| compound | symmetry | case | method | defect formation energy [eV] |
|---|---|---|---|---|
| Mo1 N4 Nb1 Ti2 | P3m1 | neutral Nb antisite on the Ti site (Nb_Ti) (site 1 of 2), pure-element reservoirs, 32-atom supercell | PET-OMat-S (machine-learned potential) | 0.77 |
| C1 N1 Ti1 Zr1 | R3m | neutral Ti monovacancy (V_Ti), pure-element reservoirs, 28-atom supercell | DFT-PBEsol | 6.30 |